{"compound": "α-cristobalite SiO₂(101) with a single-silanol density of 4.9 nm⁻²", "system": "band of the bend of OH bonded to Si (mixed with the Si-O stretch of OH bonded to Si; motion of the slab's own bonds; the lower in wavenumber of 2 such; 2 modes per cell) at the reacting site before the step O-Hf(C5H5)(OH)2* + H2O → O-Hf(OH)3* + CpH (earlier: HfCp(NMe2)3 binds at O-H and loses NMe2 as HNMe2, then H2O replaces the grafted group's NMe2 with OH, releasing HNMe2 (twice)), in-plane cell area of 1.6 nm²", "method": "rev-vdW-DF2", "remark": "not checked against measurements", "IR band intensity per simulation cell (electric field along the surface normal) [km/mol]": 4.1}
{"compound": "bare Si(100), with buckled dimers (p(2×2))", "system": "band of the C-H stretch of CH3 bonded to N (the lower in wavenumber of 2 such; one mode per cell) at the reacting site after the step HfCp(NMe2)3 → Hf(C5H5)(NMe2)2* + NMe2*, 1.2 nm² cell", "method": "r2SCAN+rVV10", "remark": "not checked against measurements; the product may have lower forms", "IR band intensity per simulation cell (electric field along the surface normal) [km/mol]": 0.2}
{"compound": "InGaZnO₄ (amorphous, surface OH: 6.9 nm⁻²)", "system": "band of the Ga-O stretch of OH bonded to Ga (the lower in wavenumber of 2 such; one mode per cell) at the reacting site before the step O-H* + O-AlCl2* → (O)2AlCl* + HCl (earlier: AlCl3 monomer binds at O-H and loses Cl as HCl), in-plane cell area of 1.2 nm²", "method": "GGA-PBEsol", "remark": "not checked against measurements; one small patch, and a learned potential made the glass; other bonds also changed, which the equation doesn't show", "IR band intensity per simulation cell (electric field along the surface normal) [km/mol]": 4.7}